Simulation summary

At the SevenNet-l3i5 (machine-learned potential) level, SnGeSiN4 (P21/m) shows a volume of 13.4 Å3/atom.
At the GGA-PBEsol level, Co2Ni2GeSi3 (Amm2) shows a volume of 11.5 Å3/atom.